{"compound": "Y3ScSi3", "space_group": "Pmc21, orthorhombic", "method": "r2SCAN meta-GGA", "average volume per atom [Å^3/atom]": 22}
{"compound": "CrB-type YGe", "method": "r2SCAN meta-GGA", "magnetic moment per atom [μB per atom]": 0.0}
{"compound": "MgSO3·5H2O", "space_group": "P1", "method": "r2SCAN+rVV10", "mass per unit volume [g/cm³]": 2.00, "formation energy ΔEcp relative to the most competing phases [meV atom⁻¹]": 32, "E_coh per atom [eV per atom]": 3.87}
{"compound": "CoZrRuO6", "space_group": "P21/c", "method": "r2SCAN+U", "average volume per atom [Å^3/atom]": 10}